First-principles data

[PBEsol] RuAl [Pm-3m], adsorbed atomic H on the (110) surface, unreconstructed, with the step along [1-11], on the vicinal (5 4 -1) surface with terraces 10.9 Å wide, one H per 10.3 Å of step, with H at the step, bonded to 1 Ru of the step's edge (remark: not checked against measurements; on a coarse k-mesh; may be a saddle): energy above its best site at the step (the lower of its 2 distinct values) = 0.15 eV, energy above its best site at the step (the higher of its 2 distinct values) = 0.21 eV